First-principles data

crystal	case	functional	remark	²H quadrupolar coupling constant (C_Q) [MHz]	EFG tensor asymmetry
amorphous ternary oxide containing indium and gallium in a mole ratio of 2 to 1	H atom (of a hydroxyl; nearest O at 0.974 and 1.72 Å; its O has In at 2.09 Å (which has 4 O), In at 2.35 Å (7 O), In at 2.53 Å (6 O)) at interstitial H (charge -1; as a hydroxyl; nearest metals Ga at 2.3 Å, In at 2.4 Å, In at 2.5 Å, In at 2.7 Å and In at 2.8 Å)	HSE06 on r2SCAN geometries	such values missed their lab check, which had only other elements; a learned potential made the glass; it may ionize in a larger cell; metals trap two of the electrons, and in HSE06 such forms are almost never as stable as charge +1	0.258	0.07
amorphous 1:4:1 indium-gallium-zinc oxide	H atom (neighbours Ga at 1.56 Å (which has 3 O); nearest O at 2.66 and 2.74 Å; H at 2.25 Å) at an O vacancy holding two H (charge 0; as two H on metals; the missing O was bonded to 1 In, 1 Ga and 1 Zn; nearest metals Ga at 1.7 Å, Zn at 2.1 Å, In at 2.3 Å, Ga at 3.3 Å and Ga at 3.7 Å)	HSE06 on r2SCAN geometries	such values missed their lab check, which had only other elements; a learned potential made the glass	0.072	0.16
amorphous In-Ga-Zn oxide (In:Ga:Zn = 2:1:3)	H atom (neighbours In at 1.78 Å (which has 4 O), In at 2.36 Å (5 O); nearest O at 2.45 and 2.60 Å) at an O vacancy holding two H (charge +2; as one H on metal and a hydroxyl; the missing O was bonded to 3 In and 1 Zn; nearest metals In at 2.0 Å, Zn at 2.3 Å, In at 2.4 Å, In at 2.8 Å and Zn at 2.8 Å)	DFT-r2SCAN	such values missed their lab check, which had only other elements; a learned potential made the glass	0.049	0.20
amorphous ternary oxide containing indium and zinc in a mole ratio of 1 to 2	H atom (neighbours Zn at 1.76 Å (which has 3 O), Zn at 1.94 Å (3 O), In at 2.10 Å (5 O); nearest O at 2.68 and 2.69 Å) at an O vacancy holding two H (charge +2; as one H on metal and a hydroxyl; the missing O was bonded to 1 In and 3 Zn; nearest metals Zn at 1.9 Å, Zn at 2.0 Å, In at 2.2 Å, Zn at 2.2 Å and Zn at 2.8 Å)	DFT-r2SCAN	such values missed their lab check, which had only other elements; a learned potential made the glass	0.031	0.83
amorphous 5:1:6 indium-gallium-zinc oxide	H atom (of a hydroxyl; nearest O at 1.020 and 1.52 Å; its O has Zn at 2.05 Å (which has 4 O), In at 2.18 Å (6 O), In at 2.22 Å (5 O)) at interstitial H (charge +1; as a hydroxyl; nearest metals Zn at 2.2 Å, In at 2.5 Å, Zn at 2.5 Å, In at 2.5 Å and In at 2.6 Å)	HSE06 on r2SCAN geometries	such values missed their lab check, which had only other elements; a learned potential made the glass	0.143	0.07